| Compound | Space group | Theory | Colour CIELAB (L*) | Colour CIELAB (a*) | Colour CIELAB (b*) | Colour CIELAB (C*) |
|---|---|---|---|---|---|---|
| Co6ZrGe6 | Immm | DFT (r2SCAN) | 73 | 0.00 | -2 | 2 |
| Ga3Pt4Y2Si | P-4m2 | DFT (r2SCAN) | 77 | 6 | 7 | 9 |
| Zn2PtSrGe | Imm2 | DFT (r2SCAN) | 77 | 4 | 4 | 6 |
| CuPd3Ba4 | Pmm2 | DFT (r2SCAN) | 71 | -1 | 2 | 2 |
| NiCaSi | P21/c | DFT (r2SCAN) | 77 | 0.00 | 4 | 4 |
| Zn8Au | I4/mmm | DFT (r2SCAN) | 95 | -2 | 6 | 6 |
| InY3Te2 | Immm | r2SCAN+rVV10 | 68 | -1 | 5 | 5 |
| Pt2Rh2Zr7 | Imm2 | DFT (r2SCAN) | 79 | 1 | 4 | 5 |
| Pt3IrTe8 | C2/m | r2SCAN+rVV10 | 81 | -1 | 0.00 | 1 |
| Y3Rh9Sn3B2 | P-62m | DFT (r2SCAN) | 77 | 0.00 | 1 | 1 |
| Sr3Al2ZrO9 | P-3m1 | DFT (r2SCAN) | 21 | -4 | -11 | 12 |
| Ru4V3Ta | R-3m | DFT (r2SCAN) | 81 | 0.00 | -2 | 2 |
| RhNiSi | P4/nmm | DFT (r2SCAN) | 74 | 0.00 | 2 | 2 |
| Pd6Ca2GeB | R-3m | DFT (r2SCAN) | 80 | -5 | 5 | 7 |
| TiPd2Te3 | P21/m | r2SCAN+rVV10 | 73 | -1 | -3 | 3 |
| Rh5SrP3 | Cmcm | DFT (r2SCAN) | 78 | -1 | 3 | 3 |